Q: What does HSE06 on r2SCAN geometries give for an O atom (bonded to 2 Ga and 1 Zn; 3.94 Å from the defect) at an O vacancy (charge 0; the missing O was bonded to 3 In; nearest metals In at 1.7 Å, In at 1.9 Å, In at 2.0 Å, Zn at 3.1 Å and Zn at 3.4 Å) in a-InGaZnO4 (low density, 4.75 g/cc) (remark: such values missed their lab check; a learned potential made the glass)?
A: The quadrupole coupling C_Q of ¹⁷O is 5.11 MHz.

Task: estimate the DFT-r2SCAN result for an O atom (bonded to 3 In and 1 Zn; 2.62 Å from the defect) at an O vacancy (charge +2; the missing O was bonded to 2 In and 2 Zn; nearest metals Zn at 2.1 Å, In at 2.4 Å, In at 2.5 Å, Zn at 2.5 Å and In at 3.2 Å) in amorphous 3:1:2 indium-gallium-zinc oxide (remark: such values missed their lab check; a learned potential made the glass).
Answer: quadrupole coupling C_Q of ¹⁷O -3.71 MHz and field-gradient asymmetry η 0.46

Task: estimate the DFT-r2SCAN result for an O atom (bonded to 2 In and 1 Zn; 2.46 Å from the defect) at interstitial H (charge +1; as a hydroxyl; nearest metals Zn at 2.3 Å, Zn at 2.5 Å, In at 2.7 Å, Zn at 2.7 Å and In at 2.9 Å) in amorphous indium zinc oxide with an atomic In:Zn ratio of 1:1 (remark: such values missed their lab check; a learned potential made the glass; includes a lasting rearrangement of the glass).
Answer: quadrupole coupling C_Q of ¹⁷O 5.26 MHz and field-gradient asymmetry η 0.55

Task: estimate the DFT-r2SCAN result for an O atom (bonded to 1 In and 2 Zn; 3.68 Å from the defect) at an O vacancy (charge +2; the missing O was bonded to 1 Ga and 2 Zn; nearest metals Zn at 2.4 Å, Zn at 2.5 Å, Ga at 3.0 Å, Zn at 3.6 Å and Zn at 3.6 Å) in amorphous 1:1:2 indium-gallium-zinc oxide (remark: such values missed their lab check; a learned potential made the glass).
Answer: quadrupole coupling C_Q of ¹⁷O 2.71 MHz and field-gradient asymmetry η 0.61

Task: estimate the LAK on r2SCAN geometries result for an O atom (bonded to 1 In and 2 Ga; 2.67 Å from the defect) at an O vacancy holding two H (charge +2; as one H on metal and a hydroxyl; the missing O was bonded to 1 In and 2 Ga; nearest metals Ga at 1.8 Å, Ga at 1.9 Å, In at 2.4 Å, Ga at 3.4 Å and In at 3.8 Å) in amorphous indium gallium oxide with an atomic In:Ga ratio of 1:1 (remark: such values missed their lab check; a learned potential made the glass).
Answer: quadrupole coupling C_Q of ¹⁷O 5.59 MHz

Task: estimate the DFT-r2SCAN result for an O atom (bonded to 1 In and 3 Zn; 3.25 Å from the defect) at an O vacancy (charge +2; the missing O was bonded to 3 In and 2 Zn; nearest metals In at 2.5 Å, In at 2.5 Å, Zn at 2.5 Å, In at 2.6 Å and Zn at 2.7 Å) in amorphous In-Zn oxide (In:Zn = 1:5) (remark: such values missed their lab check; a learned potential made the glass; the sign means little, as η is near 1).
Answer: quadrupole coupling C_Q of ¹⁷O 2.41 MHz and field-gradient asymmetry η 0.94

Q: What does LAK on r2SCAN geometries give for an O atom (neighbours Ga at 1.93 Å (which has 5 O), Zn at 1.98 Å (4 O), In at 2.25 Å (5 O), In at 2.37 Å (5 O); 2.55 Å from the defect) at an O vacancy (charge 0; the missing O was bonded to 1 In, 1 Ga and 1 Zn; nearest metals Ga at 1.4 Å, In at 1.8 Å, Zn at 2.0 Å, In at 3.6 Å and In at 3.8 Å) in amorphous 2:1:1 indium-gallium-zinc oxide (remark: such values missed their lab check; a learned potential made the glass; the sign means little, as η is near 1)?
A: The quadrupole coupling C_Q of ¹⁷O is -3.40 MHz and the field-gradient asymmetry η is 0.94.

Task: estimate the HSE06 on r2SCAN geometries result for an O atom (bonded to 3 In and 1 Zn; to 2 In and 1 Zn without the defect; 3.89 Å from the defect) at an O vacancy holding one H (charge +1; as H on metal; the missing O was bonded to 1 In and 2 Ga; nearest metals Ga at 2.1 Å, Ga at 2.4 Å, In at 2.7 Å, Zn at 3.2 Å and Zn at 3.2 Å) in amorphous 2:1:2 indium-gallium-zinc oxide (remark: such values missed their lab check; a learned potential made the glass).
Answer: quadrupole coupling C_Q of ¹⁷O -2.11 MHz

Task: estimate the HSE06 on r2SCAN geometries result for an O atom (bonded to 3 In and 1 Ga; 3.67 Å from the defect) at interstitial H (charge +1; as a hydroxyl; nearest metals In at 2.7 Å, Ga at 2.9 Å, In at 2.9 Å, Ga at 3.2 Å and Ga at 3.3 Å) in amorphous 1:2:1 indium-gallium-zinc oxide (remark: such values missed their lab check; a learned potential made the glass; includes a lasting rearrangement of the glass; the sign means little, as η is near 1).
Answer: quadrupole coupling C_Q of ¹⁷O 4.33 MHz

Task: estimate the LAK on r2SCAN geometries result for an O atom (bonded to 4 In; 3.77 Å from the defect) at interstitial H (charge -1; as a hydroxyl; nearest metals In at 2.4 Å, In at 2.5 Å, In at 2.5 Å, In at 2.6 Å and In at 3.1 Å) in amorphous In-Ga-Zn oxide (In:Ga:Zn = 10:1:1) (remark: such values missed their lab check; a learned potential made the glass; it may ionize in a larger cell; metals trap two of the electrons, and in HSE06 such forms are almost never as stable as charge +1; includes a lasting rearrangement of the glass).
Answer: quadrupole coupling C_Q of ¹⁷O 2.11 MHz

Q: What does HSE06 on r2SCAN geometries give for an O atom (bonded to 2 Ga and 1 Zn; 3.38 Å from the defect) at an O vacancy (charge 0; the missing O was bonded to 3 Ga; nearest metals Ga at 1.6 Å, Ga at 1.7 Å, Ga at 2.4 Å, Ga at 2.8 Å and Zn at 3.1 Å) in amorphous Ga-Zn oxide (Ga:Zn = 2:1) (remark: such values missed their lab check; a learned potential made the glass; includes a lasting rearrangement of the glass)?
A: The quadrupole coupling C_Q of ¹⁷O is 5.05 MHz.

Q: What does r2SCAN with semicore states give for an O atom (bonded to 3 In at 2.03 to 2.07 Å) in amorphous indium gallium oxide with an atomic In:Ga ratio of 3:1 (sample 2, generated by quenching, no defect introduced) (remark: such values missed their lab check; a learned potential made the glass)?
A: The quadrupole coupling C_Q of ¹⁷O is 5.40 MHz.